Calculated properties

Task: estimate the HSE06 hybrid DFT result for Ta4Co3IrGe4 in R3m (remark: doubtful: it includes the strain energy of another functional's geometry).
Answer: energy relative to the composition-weighted average of TaCoGe and TaIrGe in their P-43m forms 14.36 meV per atom